Computed values

With r²SCAN ΔSCF on r²SCAN+rVV10 geometries, we obtain for a surface Ta atom (bonded to 5 N, and to N of the adsorbate; 0.6 Å below the adsorbate-free surface's top heavy atom) beside intact adsorbed SiMe3(NHSiMe3) on distorted, bare (100) slab of cubic TaN (areal coverage of 0.65 per square nanometer) (remark: its lab check passed, but had no case like this; the thin slab distorts; the surface is metastable, as it has a lower form; the slab is probably too thin, so it may be 0.4 eV off; its calibration, in a metal, may not carry over; at best metastable, as a reacted form is lower) a Ta 4f7/2 binding energy (referenced to the Fermi level, calibrated to one measured line) of 24.05 eV.

Calculations on the gas-phase reaction TiEt2 → TiEt + Et with a collision-limit estimate on CCSD(T)//PBE0-D3(BJ) (remark: not checked against measurements; a ground state's spin is unsure) yield an upper bound on log10(k∞/s⁻¹) at 200 °C of -9.1, an upper bound on log10(k∞/s⁻¹) at 300 °C of -4.1 and an upper bound on log10(k∞/s⁻¹) at 400 °C of -0.6.

With ωB97M-V//ωB97X-D3(BJ), we obtain for the gas-phase dissociation Si(NH2)4⁺ → Si(NH2)3⁺ + NH2 (remark: not checked against measurements) a ΔE_diss(0 K) of 1.66 eV.

Calculations on the reaction Si-C + HF → Si-F + H-C of one molecule with one Si-C bond in hydrogenated a-SiCN containing 21 atom % H (Si46N32C26H28 supercell) (cleavage of one 2.03 Å bond chosen for a low-lying transition state, between an attacked Si bonded to 2 N and 2 C and a leaving C bonded to 4 Si at 112°, 121° and 131° to the cleaved bond) with r²SCAN+rVV10 (remark: this method missed its lab check on reaction energies; the glass is a bond-switching model; this glass's gap and easiest reactions may be those of defects) yield a net reaction energy E_rxn (reference: molecule in vacuum and empty glass matrix, negative values favorable) of -1.70 eV.